Relaxed structures from a DFT study of Al(CH3)F2 adsorbed on Al-terminated D023-ZrAl3(110)

They can include metastable forms and reference structures, such as a clean host or a free molecule. Learned potentials proposed many of the starting structures, and made any amorphous part.

A slab (Al67CF2H3Zr18), relaxed in rev-vdW-DF2 with the first 48 atoms held:
91
Lattice="12.1265 0 0 -0.2084 12.1247 0 0 0 25" pbc="T T F"
Al 6.063 0 6
Al 0.993 1.01 6
Al 8.05 2.021 6
Al 2.979 3.031 6
Al 10.036 4.042 6
Al 4.966 5.052 6
Al -0.104 6.062 6
Al 6.952 7.073 6
Al 1.882 8.083 6
Al 8.938 9.094 6
Al 3.869 10.104 6
Al 10.925 11.114 6
Al 3.529 0.505 7.417
Zr 10.662 1.439 7.417
Zr 5.437 2.602 7.417
Al 0.444 3.537 7.417
Al 7.502 4.546 7.417
Zr 2.508 5.481 7.417
Zr 9.41 6.644 7.417
Al 4.416 7.579 7.417
Al 11.474 8.588 7.417
Zr 6.481 9.523 7.417
Zr 1.256 10.685 7.417
Al 8.389 11.62 7.417
Al 6.063 0 8.834
Al 0.993 1.01 8.834
Al 8.05 2.021 8.834
Al 2.979 3.031 8.834
Al 10.036 4.042 8.834
Al 4.966 5.052 8.834
Al -0.104 6.062 8.834
Al 6.952 7.073 8.834
Al 1.882 8.083 8.834
Al 8.938 9.094 8.834
Al 3.869 10.104 8.834
Al 10.925 11.114 8.834
Zr 3.451 0.581 10.25
Al 10.584 1.516 10.25
Al 5.515 2.525 10.25
Zr 0.522 3.46 10.25
Zr 7.423 4.623 10.25
Al 2.43 5.558 10.25
Al 9.488 6.567 10.25
Zr 4.495 7.502 10.25
Zr 11.396 8.665 10.25
Al 6.403 9.599 10.25
Al 1.334 10.608 10.25
Zr 8.467 11.543 10.25
Al 6.06 0.003 11.585
Al 8.053 2.024 11.585
Al 10.035 4.035 11.583
Al -0.101 6.061 11.575
Al 1.884 8.087 11.625
Al 3.872 10.099 11.56
Al 1.002 1.028 11.708
Al 2.968 3.027 11.717
Al 4.974 5.073 11.726
Al 6.931 7.055 11.722
Al 8.94 9.095 11.7
Al 10.913 11.097 11.719
Zr 5.454 2.606 13.043
Zr 9.411 6.621 13.036
Zr 6.469 9.534 13.05
Zr 1.286 10.691 13.041
Zr 10.666 1.427 13.072
Zr 2.488 5.499 13.061
Al 11.419 8.645 13.337
Al 3.48 0.598 13.363
Al 0.5 3.481 13.397
Al 7.434 4.609 13.421
Al 4.437 7.548 13.444
Al 8.48 11.531 13.491
Al 6.073 0.012 14.232
Al 8.054 2.015 14.238
Al 10.03 4.026 14.235
Al 12.002 6.036 14.217
Al 3.885 10.155 14.188
Al 1.821 8.058 14.388
Al 1.004 1.034 14.499
Al 2.974 3.031 14.53
Al 4.967 5.076 14.545
Al 6.93 7.061 14.539
Al 8.937 9.05 14.491
Al 10.964 11.09 14.651
Al 1.282 10.436 15.98
F 1.482 8.596 16.163
F 11.59 10.611 16.366
H 3.316 11.019 17.462
C 2.231 11.205 17.512
H 2.299 0.171 17.585
H 1.862 10.758 18.45

A slab (Al67CF2H3Zr18), relaxed in rev-vdW-DF2 with the first 48 atoms held:
91
Lattice="12.1265 0 0 -0.2084 12.1247 0 0 0 25" pbc="T T F"
Al 6.063 0 6
Al 0.993 1.01 6
Al 8.05 2.021 6
Al 2.979 3.031 6
Al 10.036 4.042 6
Al 4.966 5.052 6
Al -0.104 6.062 6
Al 6.952 7.073 6
Al 1.882 8.083 6
Al 8.938 9.094 6
Al 3.869 10.104 6
Al 10.925 11.114 6
Al 3.529 0.505 7.417
Zr 10.662 1.439 7.417
Zr 5.437 2.602 7.417
Al 0.444 3.537 7.417
Al 7.502 4.546 7.417
Zr 2.508 5.481 7.417
Zr 9.41 6.644 7.417
Al 4.416 7.579 7.417
Al 11.474 8.588 7.417
Zr 6.481 9.523 7.417
Zr 1.256 10.685 7.417
Al 8.389 11.62 7.417
Al 6.063 0 8.834
Al 0.993 1.01 8.834
Al 8.05 2.021 8.834
Al 2.979 3.031 8.834
Al 10.036 4.042 8.834
Al 4.966 5.052 8.834
Al -0.104 6.062 8.834
Al 6.952 7.073 8.834
Al 1.882 8.083 8.834
Al 8.938 9.094 8.834
Al 3.869 10.104 8.834
Al 10.925 11.114 8.834
Zr 3.451 0.581 10.25
Al 10.584 1.516 10.25
Al 5.515 2.525 10.25
Zr 0.522 3.46 10.25
Zr 7.423 4.623 10.25
Al 2.43 5.558 10.25
Al 9.488 6.567 10.25
Zr 4.495 7.502 10.25
Zr 11.396 8.665 10.25
Al 6.403 9.599 10.25
Al 1.334 10.608 10.25
Zr 8.467 11.543 10.25
Al 8.048 2.021 11.573
Al 10.039 4.041 11.607
Al -0.104 6.059 11.607
Al 1.882 8.085 11.573
Al 3.871 10.106 11.582
Al 5.853 12.122 11.582
Al 1.003 1.03 11.722
Al 2.96 3.021 11.722
Al 4.977 5.065 11.717
Al 6.944 7.055 11.716
Al 8.956 9.102 11.716
Al 10.912 11.103 11.717
Zr 10.642 1.441 13.049
Zr 5.431 2.59 13.044
Zr 2.506 5.501 13.049
Zr 1.269 10.691 13.045
Zr 9.431 6.622 13.061
Zr 6.488 9.515 13.057
Al 3.454 0.578 13.435
Al 0.444 3.537 13.418
Al 7.445 4.58 13.355
Al 4.491 7.514 13.409
Al 11.44 8.643 13.355
Al 8.456 11.546 13.409
Al 8.023 1.974 14.213
Al 1.929 8.11 14.213
Al 3.878 10.112 14.233
Al 5.847 12.115 14.233
Al 9.959 3.963 14.348
Al -0.028 6.14 14.348
Al 0.982 1.048 14.54
Al 2.942 3.041 14.54
Al 4.984 5.054 14.54
Al 6.957 7.06 14.536
Al 8.951 9.088 14.536
Al 10.923 11.095 14.54
Al 9.777 6.281 15.999
F 9.784 4.425 16.15
F 11.633 6.307 16.149
C 9.076 6.972 17.691
H 7.989 6.815 17.786
H 9.258 8.053 17.804
H 9.562 6.462 18.539

A slab (Al67CF2H3Zr18), relaxed in rev-vdW-DF2 with the first 48 atoms held:
91
Lattice="12.1265 0 0 -0.2084 12.1247 0 0 0 25" pbc="T T F"
Al 6.063 0 6
Al 0.993 1.01 6
Al 8.05 2.021 6
Al 2.979 3.031 6
Al 10.036 4.042 6
Al 4.966 5.052 6
Al -0.104 6.062 6
Al 6.952 7.073 6
Al 1.882 8.083 6
Al 8.938 9.094 6
Al 3.869 10.104 6
Al 10.925 11.114 6
Al 3.529 0.505 7.417
Zr 10.662 1.439 7.417
Zr 5.437 2.602 7.417
Al 0.444 3.537 7.417
Al 7.502 4.546 7.417
Zr 2.508 5.481 7.417
Zr 9.41 6.644 7.417
Al 4.416 7.579 7.417
Al 11.474 8.588 7.417
Zr 6.481 9.523 7.417
Zr 1.256 10.685 7.417
Al 8.389 11.62 7.417
Al 6.063 0 8.834
Al 0.993 1.01 8.834
Al 8.05 2.021 8.834
Al 2.979 3.031 8.834
Al 10.036 4.042 8.834
Al 4.966 5.052 8.834
Al -0.104 6.062 8.834
Al 6.952 7.073 8.834
Al 1.882 8.083 8.834
Al 8.938 9.094 8.834
Al 3.869 10.104 8.834
Al 10.925 11.114 8.834
Zr 3.451 0.581 10.25
Al 10.584 1.516 10.25
Al 5.515 2.525 10.25
Zr 0.522 3.46 10.25
Zr 7.423 4.623 10.25
Al 2.43 5.558 10.25
Al 9.488 6.567 10.25
Zr 4.495 7.502 10.25
Zr 11.396 8.665 10.25
Al 6.403 9.599 10.25
Al 1.334 10.608 10.25
Zr 8.467 11.543 10.25
Al 6.064 0.004 11.586
Al 8.046 2.02 11.586
Al 10.04 4.042 11.587
Al -0.102 6.065 11.573
Al 1.88 8.081 11.574
Al 3.869 10.099 11.587
Al 0.993 1.007 11.698
Al 2.966 3.02 11.711
Al 4.977 5.066 11.711
Al 6.956 7.073 11.697
Al 8.959 9.112 11.723
Al 10.907 11.094 11.723
Zr 10.639 1.442 13.039
Zr 9.436 6.633 13.044
Zr 6.478 9.546 13.039
Zr 1.267 10.66 13.044
Zr 5.43 2.609 13.063
Zr 2.511 5.478 13.084
Al 3.458 0.561 13.437
Al 0.518 3.443 13.382
Al 7.444 4.616 13.438
Al 4.512 7.507 13.382
Al 11.424 8.637 13.428
Al 8.45 11.56 13.411
Al 6.06 0.013 14.239
Al 8.036 2.024 14.239
Al 10.04 4.034 14.236
Al -0.103 6.033 14.213
Al 1.912 8.082 14.213
Al 3.876 10.1 14.236
Al 0.96 0.975 14.479
Al 6.986 7.106 14.479
Al 8.957 9.111 14.541
Al 10.908 11.095 14.541
Al 2.977 2.978 14.603
Al 5.019 5.056 14.602
Al 2.666 5.326 16.063
F 2.652 3.487 16.378
F 4.505 5.37 16.377
H 0.69 6.02 17.554
C 1.778 6.197 17.571
H 1.929 7.289 17.555
H 2.163 5.819 18.531
